GaAl3N2Sb2 (P3m1) by r²SCAN => cell volume per atom 18 A^3/atom
NbAl7 (Fm-3m) by r²SCAN => cell volume per atom 16 A^3/atom
Si5GeP8 (Cc) by WC (remark: doubtful: it includes the strain energy of another functional's geometry) => mixing energy relative to Si3P4 and Ge3P4 in the P31c structure 2.571 meV per atom
SrHgSn (P63mc), +2% uniaxial strain along [0001] by PET-MAD-S 1.6 (machine-learned potential) => lowest Γ-point phonon frequency excluding acoustic modes (imaginary reported as negative) 47.62 cm^-1